Simulation summary

[DFT (r2SCAN)] alpha-aluminum oxide (space group R-3c), Ca–vacancy complex (CaAl–VAl), charge -2, atom: Al with 6 O at 1.82 to 2.35 Å, 3.7 Å from the defect: QTAIM atomic charge of Al in the ground state = 2.50 e, Bader charge difference Δq of Al (defective minus pristine crystal) = -0.01 e